Calculated properties

[r2SCAN meta-GGA] amorphous 2:1:1 indium-gallium-zinc oxide, Zn atom (bonded to 5 O; to 4 O without the defect; 3.57 Å from the defect) at an O vacancy (charge 0; the missing O was bonded to 3 In and 1 Zn; nearest metals In at 1.8 Å, Zn at 2.1 Å, In at 2.3 Å, In at 2.3 Å and Ga at 3.3 Å) (remark: not checked against measurements; a learned potential made the glass; with the core hole its sign may differ): initial-state zinc 1s core-electron binding energy minus its mean value in the film without defects = -0.20 eV, Zn 1s BE shift (initial state only, same atom, defective minus pristine) = 0.05 eV
[r2SCAN meta-GGA] amorphous In-Zn mixed oxide with a molar In-to-Zn ratio of 1:3, Zn atom (bonded to 4 O and 1 H; to 4 O without the defect; 1.83 Å from the defect) at interstitial H (charge -1; as H on metal; nearest metals Zn at 1.5 Å, Zn at 1.8 Å, Zn at 2.1 Å, Zn at 2.7 Å and Zn at 3.1 Å) (remark: not checked against measurements; a learned potential made the glass; usually not the lowest form at this charge; without the cell's charged background, about 0.2 eV higher per unit of positive charge; with the core hole its sign may differ): initial-state zinc 1s core-electron binding energy minus its mean value in the film without defects = 0.15 eV, Zn 1s BE shift (initial state only, same atom, defective minus pristine) = -0.06 eV